With SevenNet-0+D3(BJ) (machine-learned potential), we obtain for the (11-20) surface of CuPt-ordered Ga2PAs (9.7 Å thin film) a surface energy of 0.9 J/m2. With DFT-PBEsol, we obtain for a Ga_Si center in β-Si3N4 (Ga doping level: 8.33%) (remark: doubtful: the moment doesn't fit the electron count, so bands are partly filled on this k-mesh) a net spin moment of the cell of 0.727 μB and a largest spin moment on one atom of 0.138 μB. With DFT-PBEsol, we obtain for ScGa3Al2N6 (space group Cm) an energy of formation of -1.1 eV/atom. With DFT-PBEsol, we obtain for Ge substituting for Al in ScInAl2O6 (space group P-3m1) (1 in 6) a lattice constant a of 3.270 Å, a lattice constant c of 11.73 Å, a mean distance from the doped site to its 5 nearest neighbours of 1.944 Å and a change in volume per atom of 2.144 %. Calculations on a C_Si^× center (site 1 of 2) in trigonal WSiC2 (space group P3m1) (32-atom supercell) with DFT-PBE yield a density of states within about 0.4 eV of the Fermi level of 0.296 states/eV per atom. Calculations on a (111) thin film of Co (slab thickness of about 8 Å) with DFT (r2SCAN) yield a work function of 5.2 eV. With DFT-PBEsol, we obtain for a Vac_Al^× center (6-fold site) in θ-Al2O3 (space group C2/m) (30-atom supercell) a net spin moment of the cell of 3 μB and a largest spin moment on one atom of 0.421 μB. Calculations on a neutral Al-on-As antisite (site 4 of 4) in In2Al5As7 (space group I-4m2) (28-atom cell, from the pure elements) with DFT (LDA) (remark: doubtful: it includes the strain energy of another functional's geometry) yield a defect formation energy of 3.5 eV. With PET-OMat-S (machine-learned potential), we obtain for a W_Mo^× center (next to 5 Ge and 5 Si) in tetragonal Mo3WGe4Si4 (space group P4mm) (24-atom host supercell, chemical potentials taken from the elemental phases) a defect formation energy of 0.5 eV. With PET-MAD-S 1.6 (machine-learned potential), we obtain for the (010) surface of TiW (space group Cmmm) (9.1 Å film) a surface energy of 2.6 J/m2. With rev-vdW-DF2, we obtain for monoclinic Pt2SSe3 (space group Cm) a volume of 20 Å³/atom. With DFT-PBE, we obtain for the (001) surface of beta-Li2SO4 (space group P21/c) (8.0 Å film) a mean distance to the nearest neighbour of 1.609 Å, a distance between the film's outermost nuclei of 7.229 Å and a shortest distance between two atoms of 1.471 Å.